Simulation summary

According to transition-state theory on rev-vdW-DF2//r²SCAN+rVV10, the reaction Ga-O-H* + ZnEt2 → Ga-O-ZnEt* + C2H6 (next cycle's ligand exchange; following O-H* + GaMe3 → O-GaMe2* + CH4 and then O-GaMe2* + H2O → O-GaMe(OH)* + CH4 and then O-GaMe(OH)* + H2O → O-Ga(OH)2* + CH4; the grafted Ga is bonded to one O and one OH of the surface) on α-cristobalite SiO$_2$(101) surface with 4.9 single silanol groups/nm² (lateral cell size 1.63 nm²) (remark: r2SCAN+rVV10 missed its lab check on barriers; the starting surface has a lower form) has a log10(k/s⁻¹) from the adsorbed state at 300 °C of 6.6 and a log10(k/s⁻¹) from the adsorbed state at 400 °C of 7.5.
According to transition-state theory on rev-vdW-DF2//r²SCAN+rVV10, the reaction N-H* + SiHMe3 → N-SiMe3* + H2 (first ligand exchange) on (0001) surface of β-Si$_3$N$_4$ covered with NH$_2$ (6.0 nm⁻²) and NH (6.0 nm⁻²) (lateral cell size 1.50 nm²) (remark: r2SCAN+rVV10 missed its lab check on barriers) has a log10(k/s⁻¹) from the adsorbed state at 300 °C of -3.0 and a log10(k/s⁻¹) from the adsorbed state at 400 °C of -0.9.